Simulation summary

At the r2SCAN on HSE06 geometries level, the Al_Si-C_Si complex in beta-silicon nitride (space group P6₃/m) (charge 0, spin 1/2, about C1 symmetry, nucleus: N with 3 Si at 1.74 to 1.75 Å, 2.82 Å from the atom with the most spin) shows an e²Qq/h (¹⁴N) of -1.94 MHz and a N↑ − N↓ in the atom's Voronoi cell of 0.058 electrons.